Calculated properties

Sr2CoZnO2S2 in P3m1
functional: r²SCAN
electron effective mass: 2.15 m_e

C4H10Se in P21, at 1 GPa
functional: mTASK
electron effective mass: 1.61 m_e

SrGeTe2 in P4/mmm
functional: WC
remark: doubtful: the result may have an error that comes from the set-up or the analysis
electron effective mass: 0.13 m_e

monoclinic ordered Sr0.5Ca0.5O2 in C2, monoclinic
functional: HLE17
electron effective mass: 1.59 m_e